{"compound": "Si–C bond cleavage by aqueous OH⁻ in the low-k organosilicate cluster model Si(OSiH₃)₂(OH)-CH₃", "system": "plus 3 explicit H2O, etchant conc. 1 M, proceeding associatively", "method": "ωB97M-V/SMD//B3LYP-D4", "remark": "this method missed its lab check", "gas-phase electronic part of the Gibbs energy barrier at 25 °C [kJ/mol]": 108.6, "continuum solvation part of the Gibbs energy barrier at 25 °C [kJ/mol]": 33.2, "zero-point part of the Gibbs energy barrier at 25 °C [kJ/mol]": -6.5, "thermal enthalpy part of the Gibbs energy barrier at 25 °C [kJ/mol]": -3.6, "entropic (-TΔS) part of the Gibbs energy barrier at 25 °C [kJ/mol]": 8.2}
{"compound": "aqueous cleavage of the Si-Si bond of Si(SiH3)(PH2)(OH)-SiH3 (a cluster model of silicon with phosphorus) by HF2⁻", "system": "plus 3 explicit H2O, etchant conc. 1 M, proceeding associatively", "method": "ωB97M-V/SMD//B3LYP-D4", "remark": "this method missed its lab check", "gas-phase electronic part of the Gibbs energy barrier at 25 °C [kJ/mol]": -74.7, "continuum solvation part of the Gibbs energy barrier at 25 °C [kJ/mol]": 87.8, "zero-point part of the Gibbs energy barrier at 25 °C [kJ/mol]": 5.8, "thermal enthalpy part of the Gibbs energy barrier at 25 °C [kJ/mol]": 0.1, "entropic (-TΔS) part of the Gibbs energy barrier at 25 °C [kJ/mol]": 53.2}
{"compound": "OH⁻ attack on a Ge(GeH₃)(SiH₃)(OH)-SiH₃ cluster representing SiGe with Ge–Si bond rupture in aqueous medium", "system": "plus 3 explicit H2O, etchant conc. 1 M, proceeding associatively", "method": "ωB97M-V/SMD//B3LYP-D4", "remark": "this method missed its lab check; ωB97M-V's barriers for Ge and SiGe are far above those from measured etch rates", "gas-phase electronic part of the Gibbs energy barrier at 25 °C [kJ/mol]": -35.2, "continuum solvation part of the Gibbs energy barrier at 25 °C [kJ/mol]": 71.3, "zero-point part of the Gibbs energy barrier at 25 °C [kJ/mol]": -2.1, "thermal enthalpy part of the Gibbs energy barrier at 25 °C [kJ/mol]": -1.4, "entropic (-TΔS) part of the Gibbs energy barrier at 25 °C [kJ/mol]": 55.6}
{"compound": "the aqueous cleavage of the Si-O bond of Si(CH3)3-OSiH3 (a cluster model of a low-k organosilicate) by water (helped by HF)", "system": "3 further explicit waters, etchant at 1 mol/L, direct path with no adduct", "method": "ωB97M-V/SMD//B3LYP-D4", "remark": "this method missed its lab check", "gas-phase electronic part of the Gibbs energy barrier at 25 °C [kJ/mol]": 102.9, "continuum solvation part of the Gibbs energy barrier at 25 °C [kJ/mol]": -56.0, "zero-point part of the Gibbs energy barrier at 25 °C [kJ/mol]": 6.9, "thermal enthalpy part of the Gibbs energy barrier at 25 °C [kJ/mol]": -0.6, "entropic (-TΔS) part of the Gibbs energy barrier at 25 °C [kJ/mol]": 54.9}
{"compound": "aqueous cleavage of the Si-Sb bond of SiH2(OH)-SbH2 (a cluster model of antimony-doped silicon) by water", "system": "adduct-free direct route in pure H₂O, 3 explicit waters in addition to the reactants", "method": "ωB97M-V/SMD//B3LYP-D4", "remark": "this method missed its lab check", "gas-phase electronic part of the Gibbs energy barrier at 25 °C [kJ/mol]": 94.8, "continuum solvation part of the Gibbs energy barrier at 25 °C [kJ/mol]": -64.7, "zero-point part of the Gibbs energy barrier at 25 °C [kJ/mol]": -4.6, "thermal enthalpy part of the Gibbs energy barrier at 25 °C [kJ/mol]": 1.6, "entropic (-TΔS) part of the Gibbs energy barrier at 25 °C [kJ/mol]": 35.1}
{"compound": "aqueous cleavage of the Si-O bond of Si(OH)2-O in the ring Si(OH)2O(Si(OH)2O)2 (a cluster model of strained SiO2) by water (helped by H3PO4)", "system": "plus 3 explicit H2O, etchant conc. 1 M, proceeding associatively", "method": "ωB97M-V/SMD//B3LYP-D4", "remark": "this method missed its lab check", "gas-phase electronic part of the Gibbs energy barrier at 25 °C [kJ/mol]": -81.0, "continuum solvation part of the Gibbs energy barrier at 25 °C [kJ/mol]": 71.5, "zero-point part of the Gibbs energy barrier at 25 °C [kJ/mol]": 12.0, "thermal enthalpy part of the Gibbs energy barrier at 25 °C [kJ/mol]": -9.2, "entropic (-TΔS) part of the Gibbs energy barrier at 25 °C [kJ/mol]": 78.8}
{"compound": "the aqueous cleavage of the Nb-O bond of NbO(OH)2-ONbO(OH)2 (a cluster model of Nb2O5) by HF2⁻", "system": "3 further explicit waters, etchant at 1 mol/L, a path on which the metal first binds the new group", "method": "ωB97M-V/SMD//B3LYP-D4", "remark": "this method missed its lab check; the metal has fewer neighbors than in many solids, so may react far more easily than its film; the metal may hold too few waters; ωB97M-V's barriers on metals are below measured ones; forms with a further bridge, which can be much lower, were left out", "gas-phase electronic part of the Gibbs energy barrier at 25 °C [kJ/mol]": -11.7, "continuum solvation part of the Gibbs energy barrier at 25 °C [kJ/mol]": 65.5, "zero-point part of the Gibbs energy barrier at 25 °C [kJ/mol]": -6.7, "thermal enthalpy part of the Gibbs energy barrier at 25 °C [kJ/mol]": -1.0, "entropic (-TΔS) part of the Gibbs energy barrier at 25 °C [kJ/mol]": 0.4}
{"compound": "Ge–Ge bond oxidation in Ge(OH)₃-GeH₃ (a germanium cluster model) by H₂O₂ in aqueous solution", "system": "stepwise oxidation mechanism, 3 additional explicit waters, etchant concentration 1 mol/L", "method": "ωB97M-V/SMD//B3LYP-D4", "remark": "this method missed its lab check; ωB97M-V's barriers for Ge and SiGe are far above those from measured etch rates", "gas-phase electronic part of the Gibbs energy barrier at 25 °C [kJ/mol]": -47.6, "continuum solvation part of the Gibbs energy barrier at 25 °C [kJ/mol]": 109.3, "zero-point part of the Gibbs energy barrier at 25 °C [kJ/mol]": 4.8, "thermal enthalpy part of the Gibbs energy barrier at 25 °C [kJ/mol]": -4.6, "entropic (-TΔS) part of the Gibbs energy barrier at 25 °C [kJ/mol]": 63.2}
{"compound": "HF₂⁻ attack on a GeH₃-SiH₃ cluster representing SiGe with Ge–Si bond rupture in aqueous medium", "system": "3 extra explicit H2O, [etchant] = 1 M, direct route, no adduct", "method": "ωB97M-V/SMD//B3LYP-D4", "remark": "this method missed its lab check; ωB97M-V's barriers for Ge and SiGe are far above those from measured etch rates", "gas-phase electronic part of the Gibbs energy barrier at 25 °C [kJ/mol]": 72.3, "continuum solvation part of the Gibbs energy barrier at 25 °C [kJ/mol]": 46.3, "zero-point part of the Gibbs energy barrier at 25 °C [kJ/mol]": -0.7, "thermal enthalpy part of the Gibbs energy barrier at 25 °C [kJ/mol]": 3.7, "entropic (-TΔS) part of the Gibbs energy barrier at 25 °C [kJ/mol]": 40.3}
{"compound": "breaking of the Ge-O bond in a cluster model of GeO₂, GeCl₂(OH)-OGeH₃, by HF with H₃O⁺ participation in the aqueous phase", "system": "3 additional explicit water molecules, 1 M preassociated etchant, associative pathway", "method": "ωB97M-V/SMD//B3LYP-D4", "remark": "this method missed its lab check", "gas-phase electronic part of the Gibbs energy barrier at 25 °C [kJ/mol]": -18.2, "continuum solvation part of the Gibbs energy barrier at 25 °C [kJ/mol]": -13.8, "zero-point part of the Gibbs energy barrier at 25 °C [kJ/mol]": 13.3, "thermal enthalpy part of the Gibbs energy barrier at 25 °C [kJ/mol]": -1.8, "entropic (-TΔS) part of the Gibbs energy barrier at 25 °C [kJ/mol]": 60.4}
{"compound": "aqueous cleavage of the Ge-Si bond of Ge(OSiH3)3-SiH3 (a cluster model of SiGe under its native oxide) by water", "system": "adduct-free direct route in pure H₂O, 3 explicit waters in addition to the reactants", "method": "ωB97M-V/SMD//B3LYP-D4", "remark": "this method missed its lab check; ωB97M-V's barriers for Ge and SiGe are far above those from measured etch rates", "gas-phase electronic part of the Gibbs energy barrier at 25 °C [kJ/mol]": 213.3, "continuum solvation part of the Gibbs energy barrier at 25 °C [kJ/mol]": -72.1, "zero-point part of the Gibbs energy barrier at 25 °C [kJ/mol]": -4.4, "thermal enthalpy part of the Gibbs energy barrier at 25 °C [kJ/mol]": -2.1, "entropic (-TΔS) part of the Gibbs energy barrier at 25 °C [kJ/mol]": 48.8}
{"compound": "the aqueous cleavage of the Si-Cl bond of SiCl3-Cl by HF2⁻", "system": "3 further explicit waters, etchant at 1 mol/L, associative path", "method": "ωB97M-V/SMD//B3LYP-D4", "remark": "this method missed its lab check", "gas-phase electronic part of the Gibbs energy barrier at 25 °C [kJ/mol]": -57.8, "continuum solvation part of the Gibbs energy barrier at 25 °C [kJ/mol]": 42.3, "zero-point part of the Gibbs energy barrier at 25 °C [kJ/mol]": 7.6, "thermal enthalpy part of the Gibbs energy barrier at 25 °C [kJ/mol]": 3.4, "entropic (-TΔS) part of the Gibbs energy barrier at 25 °C [kJ/mol]": 46.1}
{"compound": "SiGe oxide etching by acid hydrolysis with H₃O⁺(aq) (cluster Ge(OH)₂F-OSiH₃, Ge-O bond broken)", "system": "plus 3 explicit H2O, etchant conc. 1 M, proceeding associatively", "method": "ωB97M-V/SMD//B3LYP-D4", "remark": "this method missed its lab check; probably too high, as the hydronium must stay beside the bond", "gas-phase electronic part of the Gibbs energy barrier at 25 °C [kJ/mol]": -26.2, "continuum solvation part of the Gibbs energy barrier at 25 °C [kJ/mol]": 2.4, "zero-point part of the Gibbs energy barrier at 25 °C [kJ/mol]": 14.3, "thermal enthalpy part of the Gibbs energy barrier at 25 °C [kJ/mol]": -6.6, "entropic (-TΔS) part of the Gibbs energy barrier at 25 °C [kJ/mol]": 68.6}
{"compound": "HO₂⁻-induced Si–Ge scission in Si(GeH₃)(OH)₂-GeH₃ (a cluster mimicking SiGe) in aqueous medium via a pathway that preserves the reagent's O–O bond", "system": "plus 3 explicit H2O, etchant conc. 1 M, proceeding associatively", "method": "ωB97M-V/SMD//B3LYP-D4", "remark": "this method missed its lab check; ωB97M-V's barriers for Ge and SiGe are far above those from measured etch rates", "gas-phase electronic part of the Gibbs energy barrier at 25 °C [kJ/mol]": 11.8, "continuum solvation part of the Gibbs energy barrier at 25 °C [kJ/mol]": 17.7, "zero-point part of the Gibbs energy barrier at 25 °C [kJ/mol]": 0.6, "thermal enthalpy part of the Gibbs energy barrier at 25 °C [kJ/mol]": -3.4, "entropic (-TΔS) part of the Gibbs energy barrier at 25 °C [kJ/mol]": 9.1}
{"compound": "breaking of the Si-O bond in a cluster model of SiO₂, SiF₃-OSi(OH)₃, on reaction with HCl in the aqueous phase", "system": "3 additional explicit water molecules, 1 M preassociated etchant, associative pathway", "method": "ωB97M-V/SMD//B3LYP-D4", "remark": "this method missed its lab check", "gas-phase electronic part of the Gibbs energy barrier at 25 °C [kJ/mol]": -30.5, "continuum solvation part of the Gibbs energy barrier at 25 °C [kJ/mol]": 36.0, "zero-point part of the Gibbs energy barrier at 25 °C [kJ/mol]": 9.8, "thermal enthalpy part of the Gibbs energy barrier at 25 °C [kJ/mol]": 0.0, "entropic (-TΔS) part of the Gibbs energy barrier at 25 °C [kJ/mol]": 56.2}
{"compound": "attack of HF₂⁻, accompanied by NH₄⁺, that cleaves the In–O bond of In(OH)₂(H₂O)-OIn(OH)₂(H₂O) (a molecular model of In₂O₃) in water", "system": "3 more waters included explicitly, 1 mol dm⁻³ etchant with its components already associated, metal first takes up the new ligand", "method": "ωB97M-V/SMD//B3LYP-D4", "remark": "this method missed its lab check; rough, as its top isn't a saddle; the metal has fewer neighbors than in many solids, so may react far more easily than its film; the metal may hold too few waters; ωB97M-V's barriers on metals are below measured ones; forms with a further bridge, which can be much lower, were left out", "gas-phase electronic part of the Gibbs energy barrier at 25 °C [kJ/mol]": 103.8, "continuum solvation part of the Gibbs energy barrier at 25 °C [kJ/mol]": -55.7, "zero-point part of the Gibbs energy barrier at 25 °C [kJ/mol]": 2.2, "thermal enthalpy part of the Gibbs energy barrier at 25 °C [kJ/mol]": 0.0, "entropic (-TΔS) part of the Gibbs energy barrier at 25 °C [kJ/mol]": -2.7}
{"compound": "the aqueous cleavage of the Si-Si bond of SiH2(OH)-SiH3 (a cluster model of silicon) by F⁻", "system": "3 further explicit waters, etchant at 1 mol/L, associative path", "method": "ωB97M-V/SMD//B3LYP-D4", "remark": "this method missed its lab check", "gas-phase electronic part of the Gibbs energy barrier at 25 °C [kJ/mol]": -85.6, "continuum solvation part of the Gibbs energy barrier at 25 °C [kJ/mol]": 73.0, "zero-point part of the Gibbs energy barrier at 25 °C [kJ/mol]": 8.0, "thermal enthalpy part of the Gibbs energy barrier at 25 °C [kJ/mol]": -2.3, "entropic (-TΔS) part of the Gibbs energy barrier at 25 °C [kJ/mol]": 55.2}
{"compound": "wet chemical oxidation of the Si-Ge bond in SiGe (cluster model Si(OH)₃-GeH₃) by HO₂⁻ in water", "system": "stepwise oxidation mechanism, 3 additional explicit waters, etchant concentration 1 mol/L", "method": "ωB97M-V/SMD//B3LYP-D4", "remark": "this method missed its lab check; ωB97M-V's barriers for Ge and SiGe are far above those from measured etch rates", "gas-phase electronic part of the Gibbs energy barrier at 25 °C [kJ/mol]": 11.2, "continuum solvation part of the Gibbs energy barrier at 25 °C [kJ/mol]": 20.7, "zero-point part of the Gibbs energy barrier at 25 °C [kJ/mol]": -1.1, "thermal enthalpy part of the Gibbs energy barrier at 25 °C [kJ/mol]": -3.7, "entropic (-TΔS) part of the Gibbs energy barrier at 25 °C [kJ/mol]": 12.2}
{"compound": "SiGe oxide etching by acid hydrolysis with H₃O⁺(aq) (cluster Ge(OH)₃-OSiH₃, Ge-O bond broken)", "system": "plus 3 explicit H2O, etchant conc. 1 M, proceeding associatively", "method": "ωB97M-V/SMD//B3LYP-D4", "remark": "this method missed its lab check; probably too high, as the hydronium must stay beside the bond", "gas-phase electronic part of the Gibbs energy barrier at 25 °C [kJ/mol]": -38.7, "continuum solvation part of the Gibbs energy barrier at 25 °C [kJ/mol]": 34.1, "zero-point part of the Gibbs energy barrier at 25 °C [kJ/mol]": 3.8, "thermal enthalpy part of the Gibbs energy barrier at 25 °C [kJ/mol]": -4.2, "entropic (-TΔS) part of the Gibbs energy barrier at 25 °C [kJ/mol]": 64.5}
{"compound": "the aqueous oxidation of the Ga-P bond of GaCl2(H2O)-PH2 (a cluster model of GaP) by H2O2", "system": "3 further explicit waters, etchant at 1 mol/L, multistep oxidation", "method": "ωB97M-V/SMD//B3LYP-D4", "remark": "this method missed its lab check; B3LYP-D4 and ωB97M-V disagree, so the saddle may be misplaced; probably too high, as this functional overestimates saddles with a long O-O bond; the metal has fewer neighbors than in many solids, so may react far more easily than its film; the metal may hold too few waters; ωB97M-V's barriers on metals are below measured ones", "gas-phase electronic part of the Gibbs energy barrier at 25 °C [kJ/mol]": -35.7, "continuum solvation part of the Gibbs energy barrier at 25 °C [kJ/mol]": 89.8, "zero-point part of the Gibbs energy barrier at 25 °C [kJ/mol]": 0.1, "thermal enthalpy part of the Gibbs energy barrier at 25 °C [kJ/mol]": -1.3, "entropic (-TΔS) part of the Gibbs energy barrier at 25 °C [kJ/mol]": 56.1}
{"compound": "the aqueous cleavage of the Si-N bond of Si(OH)3-NH2 (a cluster model of silicon nitride) by water", "system": "1 further explicit water, in pure water, associative path", "method": "ωB97M-V/SMD//B3LYP-D4", "remark": "this method missed its lab check; ωB97M-V's Si-N barriers are far below those from measured etch rates", "gas-phase electronic part of the Gibbs energy barrier at 25 °C [kJ/mol]": 36.3, "continuum solvation part of the Gibbs energy barrier at 25 °C [kJ/mol]": -21.9, "zero-point part of the Gibbs energy barrier at 25 °C [kJ/mol]": 10.4, "thermal enthalpy part of the Gibbs energy barrier at 25 °C [kJ/mol]": -7.8, "entropic (-TΔS) part of the Gibbs energy barrier at 25 °C [kJ/mol]": 50.9}
{"compound": "breaking of the Ga–O bond in the [Ga(OH)₃-OSi(OH)₃]⁻ cluster model of gallium silicate by aqueous HF₂⁻", "system": "with 3 extra explicit water molecules and 1 M etchant, route where the new group first attaches to the metal", "method": "ωB97M-V/SMD//B3LYP-D4", "remark": "this method missed its lab check; continuum solvation is poor at so high a charge; the metal has fewer neighbors than in many solids, so may react far more easily than its film; the metal may hold too few waters; ωB97M-V's barriers on metals are below measured ones; forms with a further bridge, which can be much lower, were left out", "gas-phase electronic part of the Gibbs energy barrier at 25 °C [kJ/mol]": 63.0, "continuum solvation part of the Gibbs energy barrier at 25 °C [kJ/mol]": -11.6, "zero-point part of the Gibbs energy barrier at 25 °C [kJ/mol]": -7.3, "thermal enthalpy part of the Gibbs energy barrier at 25 °C [kJ/mol]": 1.1, "entropic (-TΔS) part of the Gibbs energy barrier at 25 °C [kJ/mol]": -2.4}
{"compound": "the aqueous cleavage of the Si-O bond of Si(OH)F2-OSiH3 (a cluster model of SiO2) by H2SO4", "system": "3 further explicit waters, etchant at 1 mol/L, its parts already together, associative path", "method": "ωB97M-V/SMD//B3LYP-D4", "remark": "this method missed its lab check", "gas-phase electronic part of the Gibbs energy barrier at 25 °C [kJ/mol]": -64.5, "continuum solvation part of the Gibbs energy barrier at 25 °C [kJ/mol]": 64.0, "zero-point part of the Gibbs energy barrier at 25 °C [kJ/mol]": 11.4, "thermal enthalpy part of the Gibbs energy barrier at 25 °C [kJ/mol]": -1.9, "entropic (-TΔS) part of the Gibbs energy barrier at 25 °C [kJ/mol]": 60.6}
{"compound": "water-induced Ti–O bond scission in aqueous TiF₃-OTi(OH)₃ (a molecular model of TiO₂)", "system": "+3 explicit H2O, pure H2O, hydrolysis", "method": "ωB97M-V/SMD//B3LYP-D4", "remark": "this method missed its lab check; the metal has fewer neighbors than in many solids, so may react far more easily than its film; the metal may hold too few waters; ωB97M-V's barriers on metals are below measured ones; forms with a further bridge, which can be much lower, were left out", "gas-phase electronic part of the Gibbs energy barrier at 25 °C [kJ/mol]": 82.9, "continuum solvation part of the Gibbs energy barrier at 25 °C [kJ/mol]": -24.9, "zero-point part of the Gibbs energy barrier at 25 °C [kJ/mol]": -3.7, "thermal enthalpy part of the Gibbs energy barrier at 25 °C [kJ/mol]": -3.3, "entropic (-TΔS) part of the Gibbs energy barrier at 25 °C [kJ/mol]": 7.0}
{"compound": "Ge–H bond scission by OH⁻(aq) in the GeH(GeH₃)₂-H cluster model of germanium", "system": "1 further explicit water, etchant at 1 mol/L, direct path with no adduct", "method": "ωB97M-V/SMD//B3LYP-D4", "remark": "this method missed its lab check; with so few waters the separated reactants lie too high, so the etchant seems too reactive; ωB97M-V's barriers for Ge and SiGe are far above those from measured etch rates", "gas-phase electronic part of the Gibbs energy barrier at 25 °C [kJ/mol]": -26.5, "continuum solvation part of the Gibbs energy barrier at 25 °C [kJ/mol]": 93.6, "zero-point part of the Gibbs energy barrier at 25 °C [kJ/mol]": -7.3, "thermal enthalpy part of the Gibbs energy barrier at 25 °C [kJ/mol]": 1.9, "entropic (-TΔS) part of the Gibbs energy barrier at 25 °C [kJ/mol]": 38.1}
{"compound": "oxidation by aqueous HOCl of the Si–Si bond in silicon modeled as a SiH(SiH₃)₂–SiH₃ cluster", "system": "one-step oxidation, [etchant] = 1 M, 3 extra explicit H2O", "method": "ωB97M-V/SMD//B3LYP-D4", "remark": "this method missed its lab check", "gas-phase electronic part of the Gibbs energy barrier at 25 °C [kJ/mol]": 105.5, "continuum solvation part of the Gibbs energy barrier at 25 °C [kJ/mol]": -55.8, "zero-point part of the Gibbs energy barrier at 25 °C [kJ/mol]": 3.9, "thermal enthalpy part of the Gibbs energy barrier at 25 °C [kJ/mol]": -1.8, "entropic (-TΔS) part of the Gibbs energy barrier at 25 °C [kJ/mol]": 55.5}
{"compound": "breaking of the Si-N bond in a cluster model of SiBN, Si(OH)₃-NHBH₂, by HF with H₃O⁺ participation in the aqueous phase", "system": "3 additional explicit water molecules, 1 M preassociated etchant, associative pathway", "method": "ωB97M-V/SMD//B3LYP-D4", "remark": "this method missed its lab check; ωB97M-V's Si-N barriers are far below those from measured etch rates", "gas-phase electronic part of the Gibbs energy barrier at 25 °C [kJ/mol]": -38.0, "continuum solvation part of the Gibbs energy barrier at 25 °C [kJ/mol]": 27.6, "zero-point part of the Gibbs energy barrier at 25 °C [kJ/mol]": 15.5, "thermal enthalpy part of the Gibbs energy barrier at 25 °C [kJ/mol]": -2.7, "entropic (-TΔS) part of the Gibbs energy barrier at 25 °C [kJ/mol]": 59.1}
{"compound": "cleavage of the P–F bond of [PH(O)₂-F]⁻ by OH⁻ in water", "system": "3 extra explicit H2O, [etchant] = 1 M, direct route, no adduct", "method": "ωB97M-V/SMD//B3LYP-D4", "remark": "this method missed its lab check; continuum solvation is poor at so high a charge", "gas-phase electronic part of the Gibbs energy barrier at 25 °C [kJ/mol]": 309.2, "continuum solvation part of the Gibbs energy barrier at 25 °C [kJ/mol]": -288.5, "zero-point part of the Gibbs energy barrier at 25 °C [kJ/mol]": 10.7, "thermal enthalpy part of the Gibbs energy barrier at 25 °C [kJ/mol]": -1.1, "entropic (-TΔS) part of the Gibbs energy barrier at 25 °C [kJ/mol]": 51.2}
{"compound": "acid hydrolysis of the Ta–O bond in the Ta₂O₅ cluster model TaO(OH)₂-OTaO(OH)₂ by aqueous H₃O⁺", "system": "no further explicit waters, etchant at 1 mol/L, hydrolysis", "method": "ωB97M-V/SMD//B3LYP-D4", "remark": "this method missed its lab check; the metal has fewer neighbors than in many solids, so may react far more easily than its film; the metal may hold too few waters; with so few waters the separated reactants lie too high, so the etchant seems too reactive; ωB97M-V's barriers on metals are below measured ones; forms with a further bridge, which can be much lower, were left out", "gas-phase electronic part of the Gibbs energy barrier at 25 °C [kJ/mol]": 104.3, "continuum solvation part of the Gibbs energy barrier at 25 °C [kJ/mol]": -42.3, "zero-point part of the Gibbs energy barrier at 25 °C [kJ/mol]": -4.4, "thermal enthalpy part of the Gibbs energy barrier at 25 °C [kJ/mol]": -2.4, "entropic (-TΔS) part of the Gibbs energy barrier at 25 °C [kJ/mol]": 4.1}
{"compound": "OH⁻ pathway for Si–O cleavage of the SiO_xN_y model cluster SiF₃-OSi(NH₂)₃ in water", "system": "plus 3 explicit H2O, etchant conc. 1 M, proceeding associatively", "method": "ωB97M-V/SMD//B3LYP-D4", "remark": "this method missed its lab check", "gas-phase electronic part of the Gibbs energy barrier at 25 °C [kJ/mol]": 124.7, "continuum solvation part of the Gibbs energy barrier at 25 °C [kJ/mol]": -66.9, "zero-point part of the Gibbs energy barrier at 25 °C [kJ/mol]": -3.2, "thermal enthalpy part of the Gibbs energy barrier at 25 °C [kJ/mol]": 0.4, "entropic (-TΔS) part of the Gibbs energy barrier at 25 °C [kJ/mol]": -0.7}
{"compound": "the aqueous cleavage of the Si-N bond of Si(NH2)F2-NH2 (a cluster model of silicon nitride) by water", "system": "3 further explicit waters, in pure water, associative path", "method": "ωB97M-V/SMD//B3LYP-D4", "remark": "this method missed its lab check; ωB97M-V's Si-N barriers are far below those from measured etch rates", "gas-phase electronic part of the Gibbs energy barrier at 25 °C [kJ/mol]": -15.0, "continuum solvation part of the Gibbs energy barrier at 25 °C [kJ/mol]": -4.8, "zero-point part of the Gibbs energy barrier at 25 °C [kJ/mol]": 13.6, "thermal enthalpy part of the Gibbs energy barrier at 25 °C [kJ/mol]": -4.9, "entropic (-TΔS) part of the Gibbs energy barrier at 25 °C [kJ/mol]": 52.2}
{"compound": "Si–H bond cleavage in the silicon cluster model SiH(SiH₃)₂-H by HF₂⁻ in aqueous solution", "system": "no further explicit waters, etchant at 1 mol/L, associative path", "method": "ωB97M-V/SMD//B3LYP-D4", "remark": "this method missed its lab check; with so few waters the separated reactants lie too high, so the etchant seems too reactive", "gas-phase electronic part of the Gibbs energy barrier at 25 °C [kJ/mol]": -62.6, "continuum solvation part of the Gibbs energy barrier at 25 °C [kJ/mol]": 98.6, "zero-point part of the Gibbs energy barrier at 25 °C [kJ/mol]": 4.2, "thermal enthalpy part of the Gibbs energy barrier at 25 °C [kJ/mol]": 2.5, "entropic (-TΔS) part of the Gibbs energy barrier at 25 °C [kJ/mol]": 32.4}